Formula & Space group & Method & Remark & ΔH_f [eV per atom] \\
\hline
ZnY2SiN4 & I-42m & SevenNet-0 (machine-learned potential) & - & -1.04 \\
SnWSSe3 & Pm & DFT (LDA) & doubtful: it includes the strain energy of another functional's geometry & -0.34 \\